DFT results

- alpha-cristobalite SiO$_{2}$ (101) surface carrying 4.9 × 10¹⁴ single silanols/cm², band of the bend of OH bonded to Hf and Si (one mode per cell) at the reacting site after the step Hf-O-H* + GaMe3 → Hf-O-GaMe2* + CH4 (earlier: HfCl4 binds at O-H and loses Cl as HCl, then H2O replaces the grafted group's Cl with OH, releasing HCl (three times)), 1.6 nm² cell: PBEsol (remark: such values missed their lab check in r2SCAN+rVV10; the product may have lower forms) harmonic wavenumber 928 cm-1